Relaxed structures from a DFT study of these cases:
- a 2-atom Co cluster on bare InP(110)
- a single Co adatom on bare InP(110)
- a 3-atom Co cluster on bare InP(110)

They can include metastable forms and reference structures, such as a clean host or a free molecule. Learned potentials proposed many of the starting structures, and made any amorphous part.

A slab (CoIn30P30, net moment 3 μB), relaxed in r2SCAN+rVV10 with the first 24 atoms held:
61
Lattice="12.4857 0 0 0 11.7716 0 0 0 27.3" pbc="T T F"
P 2.081 1.657 2.001
P 6.243 1.657 2.001
P 10.405 1.657 2.001
P 2.081 7.543 2.001
P 6.243 7.543 2.001
P 10.405 7.543 2.001
In 0 0.414 2.651
In 4.162 0.414 2.651
In 8.324 0.414 2.651
In 0 6.3 2.651
In 4.162 6.3 2.651
In 8.324 6.3 2.651
In 2.081 2.927 4.232
In 6.243 2.927 4.232
In 10.405 2.927 4.232
In 2.081 8.813 4.232
In 6.243 8.813 4.232
In 10.405 8.813 4.232
P 0 4.406 4.312
P 4.162 4.406 4.312
P 8.324 4.406 4.312
P 0 10.292 4.312
P 4.162 10.292 4.312
P 8.324 10.292 4.312
In 4.163 0.045 6.387
In 8.331 0.021 6.393
In 12.48 0.021 6.393
P 2.069 1.519 6.379
P 6.257 1.519 6.379
P 10.406 1.538 6.413
In 0.002 5.866 6.411
In 4.163 5.874 6.385
In 8.324 5.866 6.411
P 2.083 7.369 6.372
P 6.243 7.369 6.371
P 10.406 7.368 6.389
P 4.163 4.321 8.422
In 2.116 8.877 8.44
In 6.211 8.876 8.438
P 0.046 4.407 8.524
P 8.28 4.406 8.524
In 10.406 8.834 8.503
P 0.001 10.299 8.47
P 8.326 10.299 8.471
P 4.164 10.406 8.509
In 2.097 2.815 8.619
In 6.229 2.814 8.619
In 10.406 2.957 8.591
In 4.163 6.202 10.026
In 8.354 6.346 10.134
In 12.459 6.346 10.134
Co 4.157 0.22 10.153
In 0.049 0.42 10.17
In 8.28 0.42 10.171
P 2.282 1.402 10.713
P 6.04 1.391 10.707
P 2.159 7.559 10.694
P 6.167 7.558 10.692
P 10.407 1.636 10.788
P 10.406 7.625 10.795
In 4.167 9.611 11.529

A slab (CoIn30P30, net moment 3 μB), relaxed in PBEsol with the first 24 atoms held:
61
Lattice="12.4857 0 0 0 11.7716 0 0 0 27.3" pbc="T T F"
P 2.081 1.657 2.001
P 6.243 1.657 2.001
P 10.405 1.657 2.001
P 2.081 7.543 2.001
P 6.243 7.543 2.001
P 10.405 7.543 2.001
In 0 0.414 2.651
In 4.162 0.414 2.651
In 8.324 0.414 2.651
In 0 6.3 2.651
In 4.162 6.3 2.651
In 8.324 6.3 2.651
In 2.081 2.927 4.232
In 6.243 2.927 4.232
In 10.405 2.927 4.232
In 2.081 8.813 4.232
In 6.243 8.813 4.232
In 10.405 8.813 4.232
P 0 4.406 4.312
P 4.162 4.406 4.312
P 8.324 4.406 4.312
P 0 10.292 4.312
P 4.162 10.292 4.312
P 8.324 10.292 4.312
In 8.333 0.028 6.386
In 12.477 0.028 6.386
In 4.162 0.068 6.363
P 2.064 1.525 6.372
P 6.26 1.525 6.372
P 10.405 1.546 6.41
In 0 5.865 6.409
In 4.162 5.877 6.378
In 8.324 5.865 6.409
P 2.081 7.363 6.359
P 6.243 7.363 6.359
P 10.405 7.366 6.385
P 4.162 4.322 8.412
In 2.124 8.889 8.406
In 6.2 8.889 8.405
P 0.058 4.401 8.523
P 8.266 4.401 8.523
In 10.405 8.844 8.486
P 0.004 10.303 8.457
P 8.32 10.303 8.457
P 4.162 10.443 8.487
In 2.109 2.8 8.618
In 6.215 2.8 8.618
In 10.405 2.965 8.587
In 4.161 6.226 9.987
Co 4.162 0.143 10.117
In 0.068 0.44 10.139
In 8.256 0.44 10.139
In 8.349 6.372 10.097
In 12.461 6.372 10.097
P 2.368 1.321 10.677
P 5.957 1.321 10.677
P 2.172 7.59 10.671
P 6.152 7.59 10.671
P 10.405 1.637 10.773
P 10.405 7.64 10.775
In 4.165 9.639 11.386

A slab (CoIn30P30, net moment 3 μB), relaxed in rev-vdW-DF2 with the first 24 atoms held:
61
Lattice="12.4857 0 0 0 11.7716 0 0 0 27.3" pbc="T T F"
P 2.081 1.657 2.001
P 6.243 1.657 2.001
P 10.405 1.657 2.001
P 2.081 7.543 2.001
P 6.243 7.543 2.001
P 10.405 7.543 2.001
In 0 0.414 2.651
In 4.162 0.414 2.651
In 8.324 0.414 2.651
In 0 6.3 2.651
In 4.162 6.3 2.651
In 8.324 6.3 2.651
In 2.081 2.927 4.232
In 6.243 2.927 4.232
In 10.405 2.927 4.232
In 2.081 8.813 4.232
In 6.243 8.813 4.232
In 10.405 8.813 4.232
P 0 4.406 4.312
P 4.162 4.406 4.312
P 8.324 4.406 4.312
P 0 10.292 4.312
P 4.162 10.292 4.312
P 8.324 10.292 4.312
In 4.162 0.043 6.411
In 8.331 0.013 6.426
In 12.479 0.013 6.426
P 2.066 1.528 6.407
P 6.258 1.529 6.407
P 10.405 1.547 6.443
In 0.002 5.857 6.446
In 4.162 5.87 6.413
In 8.322 5.857 6.446
P 2.082 7.378 6.399
P 6.242 7.378 6.399
P 10.405 7.374 6.422
P 4.162 4.323 8.472
In 2.129 8.871 8.498
In 6.195 8.871 8.498
P 0.004 10.307 8.531
P 8.32 10.307 8.531
P 0.054 4.402 8.585
P 8.27 4.402 8.585
In 10.405 8.823 8.567
P 4.162 10.451 8.582
In 2.107 2.784 8.688
In 6.217 2.783 8.688
In 10.405 2.94 8.657
In 4.161 6.19 10.124
Co 4.162 0.17 10.246
In 8.354 6.338 10.237
In 12.456 6.338 10.237
In 0.063 0.415 10.286
In 8.261 0.415 10.286
P 2.353 1.369 10.82
P 5.971 1.369 10.82
P 2.166 7.584 10.8
P 6.158 7.584 10.799
P 10.405 1.666 10.907
P 10.405 7.653 10.908
In 4.164 9.681 11.605

A slab (Co3In30P30, net moment 3 μB), relaxed in r2SCAN+rVV10 with the first 24 atoms held:
63
Lattice="12.4857 0 0 0 11.7716 0 0 0 27.3" pbc="T T F"
P 2.081 1.657 2.001
P 6.243 1.657 2.001
P 10.405 1.657 2.001
P 2.081 7.543 2.001
P 6.243 7.543 2.001
P 10.405 7.543 2.001
In 0 0.414 2.651
In 4.162 0.414 2.651
In 8.324 0.414 2.651
In 0 6.3 2.651
In 4.162 6.3 2.651
In 8.324 6.3 2.651
In 2.081 2.927 4.232
In 6.243 2.927 4.232
In 10.405 2.927 4.232
In 2.081 8.813 4.232
In 6.243 8.813 4.232
In 10.405 8.813 4.232
P 0 4.406 4.312
P 4.162 4.406 4.312
P 8.324 4.406 4.312
P 0 10.292 4.312
P 4.162 10.292 4.312
P 8.324 10.292 4.312
P 10.419 1.482 6.348
In 8.324 0.022 6.391
P 2.078 1.495 6.364
P 6.231 1.498 6.361
In 4.15 5.846 6.42
In 8.334 5.825 6.43
In 0.007 5.935 6.395
P 6.25 7.341 6.364
P 2.122 7.41 6.421
P 10.364 7.394 6.407
In 0.01 11.764 6.384
In 4.153 11.763 6.414
P 12.454 4.394 8.428
P 0.026 10.136 8.372
In 10.381 2.825 8.521
In 2.082 2.907 8.505
P 8.291 4.31 8.507
P 4.19 4.365 8.515
In 6.212 8.682 8.494
In 6.217 2.758 8.611
In 2.213 8.787 8.625
In 10.322 8.793 8.577
P 8.38 10.599 8.646
P 4.161 10.557 8.655
Co 6.288 11.084 9.264
In 0.041 0.21 10.022
Co 4.214 0.573 10.123
In 8.326 6.222 10.131
Co 8.41 0.324 10.205
In 4.143 6.269 10.171
In 12.483 6.14 10.309
P 6.404 1.08 10.588
P 10.377 1.379 10.66
P 2.087 1.524 10.674
P 2.073 7.5 10.843
P 6.27 7.507 10.786
P 10.37 7.509 10.806
In 12.411 3.238 11.508
In 8.367 10.082 11.844

A slab (Co3In30P30, net moment 3 μB), relaxed in PBEsol with the first 24 atoms held:
63
Lattice="12.4857 0 0 0 11.7716 0 0 0 27.3" pbc="T T F"
P 2.081 1.657 2.001
P 6.243 1.657 2.001
P 10.405 1.657 2.001
P 2.081 7.543 2.001
P 6.243 7.543 2.001
P 10.405 7.543 2.001
In 0 0.414 2.651
In 4.162 0.414 2.651
In 8.324 0.414 2.651
In 0 6.3 2.651
In 4.162 6.3 2.651
In 8.324 6.3 2.651
In 2.081 2.927 4.232
In 6.243 2.927 4.232
In 10.405 2.927 4.232
In 2.081 8.813 4.232
In 6.243 8.813 4.232
In 10.405 8.813 4.232
P 0 4.406 4.312
P 4.162 4.406 4.312
P 8.324 4.406 4.312
P 0 10.292 4.312
P 4.162 10.292 4.312
P 8.324 10.292 4.312
P 2.064 1.495 6.346
P 6.228 1.498 6.318
P 10.423 1.49 6.349
In 4.152 0.018 6.39
In 8.318 0.048 6.36
In 8.33 5.814 6.435
In 0.013 5.923 6.404
In 4.157 5.853 6.413
P 6.254 7.343 6.364
P 2.126 7.415 6.424
P 10.365 7.384 6.407
In 0.002 11.762 6.383
P 0.021 10.128 8.365
In 10.361 2.809 8.537
In 2.126 2.88 8.492
P 4.213 4.349 8.493
P 8.249 4.256 8.492
P 12.468 4.355 8.455
In 6.249 8.688 8.501
In 6.178 2.655 8.596
In 2.26 8.836 8.604
In 10.279 8.81 8.56
P 8.361 10.664 8.633
P 4.206 10.653 8.659
Co 6.282 11.082 9.209
In 0.072 0.219 10.003
Co 4.292 0.583 9.999
Co 8.378 0.41 10.142
In 8.344 6.187 10.079
In 0.006 6.265 10.141
In 4.149 6.273 10.114
P 6.343 0.956 10.596
P 10.334 1.316 10.635
P 2.255 1.409 10.597
P 2.092 7.518 10.81
P 6.296 7.476 10.773
P 10.361 7.504 10.778
In 0.016 3.141 11.451
In 7.901 10.022 11.627

A slab (Co3In30P30, net moment 3 μB), relaxed in rev-vdW-DF2 with the first 24 atoms held:
63
Lattice="12.4857 0 0 0 11.7716 0 0 0 27.3" pbc="T T F"
P 2.081 1.657 2.001
P 6.243 1.657 2.001
P 10.405 1.657 2.001
P 2.081 7.543 2.001
P 6.243 7.543 2.001
P 10.405 7.543 2.001
In 0 0.414 2.651
In 4.162 0.414 2.651
In 8.324 0.414 2.651
In 0 6.3 2.651
In 4.162 6.3 2.651
In 8.324 6.3 2.651
In 2.081 2.927 4.232
In 6.243 2.927 4.232
In 10.405 2.927 4.232
In 2.081 8.813 4.232
In 6.243 8.813 4.232
In 10.405 8.813 4.232
P 0 4.406 4.312
P 4.162 4.406 4.312
P 8.324 4.406 4.312
P 0 10.292 4.312
P 4.162 10.292 4.312
P 8.324 10.292 4.312
In 4.151 0.002 6.424
In 8.315 0.02 6.415
P 2.063 1.502 6.383
P 6.229 1.503 6.352
P 10.419 1.492 6.385
In 0.015 5.91 6.447
P 6.258 7.365 6.415
P 10.363 7.387 6.439
In 0.001 11.749 6.421
In 4.163 5.844 6.451
In 8.326 5.802 6.474
P 2.128 7.421 6.459
P 0.014 10.129 8.433
P 12.47 4.362 8.53
In 10.373 2.79 8.61
In 2.117 2.854 8.575
P 8.255 4.249 8.555
P 4.205 4.346 8.557
In 6.248 8.672 8.607
In 10.273 8.786 8.633
In 6.177 2.641 8.664
In 2.258 8.818 8.679
P 4.188 10.665 8.728
P 8.358 10.661 8.733
Co 6.268 11.087 9.318
In 0.062 0.186 10.146
Co 4.263 0.579 10.12
Co 8.379 0.425 10.247
In 8.335 6.148 10.215
In 4.143 6.232 10.256
In 0.01 6.261 10.262
P 6.331 0.969 10.723
P 2.233 1.43 10.742
P 10.335 1.345 10.771
P 2.095 7.539 10.941
P 6.284 7.464 10.91
P 10.358 7.51 10.898
In 0 3.181 11.683
In 7.982 10.129 11.918
